{"compound": "YMg3Au4", "space_group": "P4/mmm", "method": "r2SCAN", "formation energy from the elements [eV atom⁻¹]": -0.68}
{"compound": "Ba3Lu2MoO9", "space_group": "P-3m1", "method": "r2SCAN", "formation energy from the elements [eV atom⁻¹]": -3.21}
{"compound": "Ba9In4N", "space_group": "I4/m", "method": "r2SCAN", "formation energy from the elements [eV atom⁻¹]": -0.48}
{"compound": "ScNiZn4", "space_group": "C2/m", "method": "r2SCAN", "formation energy from the elements [eV atom⁻¹]": -0.27}